| Compound | Symmetry | System | Method | Remark | Result |
|---|---|---|---|---|---|
| HfTa4C5 | C2/m | - | PBEsol | - | smallest interatomic separation 2.211 Å |
| MoTe2 | P21/m | sheet, 1 layer | SevenNet-0 (machine-learned potential) | doubtful: it includes the strain energy of another functional's geometry | enthalpy of formation -0.35 eV atom⁻¹ |
| BN | - | O substituting for N in a sheet, 1 in 16 | PBEsol | - | E_vac − E_F 1.43 eV |
| Nb₈As₃P₅ | Cm | neutral interstitial arsenic, 32 atoms per supercell | r²SCAN | - | maximum host-atom displacement 1.931 Å |
| alpha-NaS(101̄0) | P6̄2m | 17.7 Å thick layer | LDA | - | calculated minimum direct energy gap 1.051 eV |
| TlBS₃ | P2₁/c | silicon dopant on a thallium site, 25% Si doping | WC | - | cell spin magnetic moment 1 μ_B; maximum spin magnetic moment on a single atom 0.204 μ_B |
| Na₂AgIn₃S₆(010) | C2/m | 11.3 Å thick layer | r²SCAN | - | E_vac − E_VBM 5.52 eV |
| Au₃Cu | P4/mmm | - | PBEsol | - | unit-cell parameter a 2.869 Å; c-axis lattice parameter 7.569 Å |